DFT results

Compound, Space group, Case, Method, Remark, Result
"Si2Cl6 adsorbed on fluorinated β-Ga2O3(010), with 2.9 terminal F and 8.7 bridging F per nm²", -, "coverage 0.73 per nm², intact", ωB97M-V//r²SCAN+rVV10, "not checked against measurements; the surface is metastable, as it has a lower form", adsorbate binding energy E_b (more negative = stronger binding) -0.98 eV
"Cl elimination from adsorbed SiCl₄ to adsorbed SiCl₃ on Si-terminated RhSi(011) (MnP-type, lattice axes b < a < c) carrying 20.2 Rh/nm²", -, lateral cell area: 1.58 nm², RPBE//rev-vdW-DF2, the saddle is mainly another motion than the bond's breaking, saddle-point energy with respect to the gaseous reactant 0.67 eV
bilayer of GaSe-type Ga2SSe (S-Ga-Ga-Se from the bottom) on ZrS2 midway between AbC AccA and AbC BaaB stacking, -, "stacking written from the bottom layer up, anion sites capitalized, lattice mismatch fully accommodated by strain", HSE06-D3(BJ) on r²SCAN+rVV10 geometries, "not checked against measurements; sensitive to the layer spacing, which this method didn't relax", energy relative to AbC AccA stacking 24.74 meV per unit cell
a-Al₂O₃/a-InGaZn₄O₇ stack, -, O atom (bonded to 3 Al at 1.92 to 2.09 Å and 1 In at 2.04 Å; bonded to the added In; 1.9 Å into the amorphous Al2O3 from the interface) at In on Al's site (charge 0; 2.1 Å into the amorphous Al2O3 from the interface) in a stack, r²SCAN ΔSCF on HSE06 geometries, atoms' shifts narrowly missed their lab check; one small model of the interface, O 1s chemical shift relative to the same atom in the absence of the defect -0.13 eV
amorphous In-Ga-Zn oxide (In:Ga:Zn = 10:1:1), -, "O atom (bonded to 4 In; 3.41 Å from the defect) at an O vacancy (charge +2; the missing O was bonded to 4 In; nearest metals In at 2.1 Å, In at 2.2 Å, In at 2.5 Å, In at 2.7 Å and In at 3.0 Å)", r2SCAN, "not checked against measurements; a learned potential made the glass; includes a lasting rearrangement of the glass; without the cell's charged background, about 0.2 eV higher per unit of positive charge; with the core hole its sign may differ", "ΔE_B(O 1s, initial state) with respect to the pristine-film O average -0.38 eV; initial-state O 1s core-level shift (CLS) from the same atom's binding energy in the pristine structure -0.41 eV"
amorphous In-Ga-Zn oxide (In:Ga:Zn = 1:3:2), -, "Zn atom (bonded to 5 O; 3.94 Å from the defect) at an O vacancy holding one H (charge -1; as H on metal; the missing O was bonded to 2 Ga and 1 Zn; nearest metals Ga at 1.6 Å, Zn at 1.7 Å, Ga at 1.9 Å, Ga at 2.9 Å and Zn at 3.4 Å)", r2SCAN, "such values missed their lab check; a learned potential made the glass; it may ionize in a larger cell; metals trap two of the electrons, and in HSE06 such forms are almost never as stable as charge +1", ⁶⁷Zn quadrupole coupling C_Q (eQV_zz/h) -13.6 MHz; asymmetry parameter of the nuclear quadrupole interaction 0.66
theta-alumina, -, "oxygen-vacancy-assisted migration of oxygen-site carbon, path: the lowest for long-range travel along one line, charge -2", DD-r²SCAN, a rival form or path lies close; not checked against measurements, "lowest principal value of the elastic dipole difference, saddle point minus orientation-averaged ground state (positive = expansive) -16.2 eV; intermediate principal component of the activation elastic dipole, saddle point minus orientation-averaged ground state (positive if it expands the crystal) -4.1 eV; highest principal value of the activation elastic dipole tensor (saddle point minus orientation-averaged ground state, positive for expansion) 14.1 eV"
"hydroxylated monoclinic ZrO2(-111), with 4.5 bridging OH per nm²", -, "surface Zr atom (bonded to 6 O, and to O of the adsorbate; 1.7 Å below the adsorbate-free surface's top heavy atom) beside intact adsorbed BuOH, coverage 0.75 per nm²", PBEsol ΔSCF on r²SCAN+rVV10 geometries, "its lab check passed, but had no case like this; a bond of the surface opens; less sure for a transition metal in a compound", Zr 3d5/2 CLS relative to the substrate component 0.04 eV
a Ga vacancy near the interface of SiO2 on GaN(1-100), -, "0.6 Å into the GaN from interface 2, at a site bonded to 3 N + 1 O, Fermi level at the VBM of GaN, against α-Ga", HSE06, one site in one model; not converged with the cell's size; a hybrid's energy for a metal is a doubtful reference; not checked against measurements, formation energy for a defect charge of -3 14.55 eV
clean rutile TiO₂(110), -, "N atom (in C6H14N; bonded to 2 C, and to Ti of the surface) of the adsorbed product of the step SiH3(NiPr2) → SiH3* + NiPr2*, surface coverage 0.87 nm⁻²", HSE06 ΔSCF on r²SCAN+rVV10 geometries, not checked against measurements; the product may have lower forms, N 1s XPS chemical shift vs. the N atom bonded to 2 C and Si in the free SiH₃(NiPr₂) molecule -0.31 eV
wurtzite zinc oxide, "P6₃mc, hexagonal", "complex of gallium on the zinc site and silver on the zinc site, charge +1, spin 1/2, about C1 symmetry, nucleus: O with 3 Zn at 1.93 to 1.99 Å and 1 Ag at 2.08 Å, 2.08 Å from the atom with the most spin", HSE06, -, N_p↑ − N_p↓ in the atom's PAW sphere 0.122 electrons
Al3 In1 P4, "P-43m, cubic", "selenium on the phosphorus site, atomically ordered alloy", DD-RSH-CAM + a hydrogenic model with r²SCAN's band mass, this method missed its lab check, trap level E_t − E_v (+1/0) 2.47 eV; trap depth E_c − E_t (+1/0) 0.08 eV
bare InP(110), -, "N atom (bonded to 2 C, and to In of the surface) of intact adsorbed pyridine, coverage 0.68 per nm²", HSE06 ΔSCF on r²SCAN+rVV10 geometries, "its lab check passed, but had no case like this; less sure, as electrons probably drifted into a level that the hole pulls down", "N 1s binding energy (referenced to the vacuum level of the adsorbate-free surface, calibrated to one measured line) 404.79 eV"
O_As near the Al₂O₃/As-terminated In₀.₅Ga₀.₅As(001) interface, -, "interface 1, upper (001) surface of In₀.₅Ga₀.₅As, As-terminated, adjoining Al₂O₃: site 4.4 Å within In₀.₅Ga₀.₅As, bonded to 2 Ga + 2 In", HISS, one site in one model; shallow levels aren't counted; includes a wider rearrangement of the stack, equilibrium trap charge state with the Fermi level at E_v of In₀.₅Ga₀.₅As 1 e; equilibrium charge state with E_F at the conduction band edge of In₀.₅Ga₀.₅As -1 e
amorphous 3:1:1 indium-gallium-zinc oxide, -, "O atom (bonded to 1 Ga and 2 Zn at 1.81 to 1.94 Å), pristine structure from quench run 5", LAK on r²SCAN geometries, such values missed their lab check; a learned potential made the glass, ¹⁷O quadrupolar coupling constant C_Q 4.41 MHz
the aqueous cleavage of the Si-O bond of SiF3-OSi(OH)3 (a cluster model of SiO2) by H3PO4, -, "4 further explicit waters, etchant at 1 mol/L, associative path", B3LYP-D4/C-PCM, this method missed its lab check; the vibrations don't confirm a saddle, increase in Gibbs energy at 25 °C across the pair of points setting the barrier in ωB97M-V 27.5 kJ mol⁻¹
α-cristobalite SiO₂(101) with a single-silanol density of 4.9 nm⁻², -, "band of the rock of CH3 bonded to In (mixed with the motion of the slab's own bonds; 3 modes per cell) at the reacting site after the step O-SiMe3* + InMe3 → O-InMe2* + SiMe4 (earlier: SiMe3(NMe2) binds at O-H and loses NMe2 as HNMe2), A_cell = 1.6 nm²", r²SCAN+rVV10, "the product may have lower forms; less sure, as it couples to atoms that were held", share of the assigned vibration in the band 73 %
Ta at the fcc Ir Σ7 (321)[-111] symmetric tilt GB, -, solute coverage of one atom per 0.83 nm², r2SCAN, not checked against measurements, "free surface segregation energy E_seg (bulk Ir substitutional reference, most stable site on either fracture surface, exothermic negative) -0.33 eV"
zinc-blende SiGe, -, "silver on the silicon site, ordered alloy, total magnetic moment 2 μB for q = +1 and 1 μB for q = 0", HSE06, the spin is unsure; such values missed their lab check, "E(q = +1, R_eq of q = 0) − E(q = +1, R_eq of q = +1) 0.05 eV; Huang–Rhys factor for lattice relaxation after the charge-state change 0 → +1, evaluated in charge state +1 3.7; effective vibrational energy ħΩ of the charge +1 state along the +1/0 configuration coordinate 14 meV; E(q = 0, R_eq of q = +1) − E(q = 0, R_eq of q = 0) 0.05 eV; Huang–Rhys factor for lattice relaxation after the charge-state change +1 → 0, evaluated in charge state 0 3.8; effective vibrational energy ħΩ of the charge 0 state along the +1/0 configuration coordinate 13 meV"
the reaction H2O* → OH* + H* on Al/Rh-terminated RhAl(110) precovered with 3.0 AlCl per nm², -, 1.01 nm² cell, harmonic transition-state theory on RPBE//rev-vdW-DF2, the search may have missed a lower arrangement of the layer; any barrier to entering the layer is left out, "log10 of the probability of reaction per impinging gas molecule at 300 °C, provided the layer does not block it -6.7"
aqueous H₃PO₄ attack on the Sn-O bond joining Sn(OH)₃ and OGa(OH)₂(H₂O) in a cluster model of an In/Ga/Zn/Sn oxide like IGZO or ITO, -, "3 additional explicit waters, etchant concentration 1 mol/L, via initial coordination of the entering group to the metal", LC-ωPBE-D3(BJ)/SMD//B3LYP-D4, "this method missed its lab check; a lower path may exist; the metal has fewer neighbors than in many solids, so may react far more easily than its film; the metal may hold too few waters; ωB97M-V's barriers on metals are below measured ones; forms with a further bridge, which can be much lower, were left out", "free energy of activation ΔG_act (25 °C, max. rise from reactants or any prior minimum) 67.0 kJ mol⁻¹; per-bond log10 TST rate (rate in s⁻¹) for 1 M etchant at T = 25 °C 1.1"
one B atom on free-standing pristine monolayer 1H-WSe2, -, at its deepest site, rev-vdW-DF2 on r²SCAN+rVV10 geometries, a lower site may be missing, total magnetization 1 Bohr magnetons
[Cu(C₆H₈N₃O₂)(H₂O)₄]+ (solvent: water), -, "octahedral, doublet, ligand bound by 1 amine N and 1 ring N, protonated at ring N; ligand, in any protonation state: L-histidinate", B3LYP-D4/C-PCM with no outer waters, -, highest vibrational wavenumber in the harmonic approximation 3843 cm⁻¹
amorphous 2:1:3 indium-gallium-zinc oxide, -, "O atom (neighbours Zn at 2.00 Å (which has 4 O), In at 2.05 Å (5 O), In at 2.13 Å (6 O), Zn at 2.18 Å (5 O)), pristine structure from quench run 6", HSE06 ΔSCF on r²SCAN geometries, not checked against measurements; a learned potential made the glass, O 1s core-level binding energy shift relative to the O average in the defect-free film -0.28 eV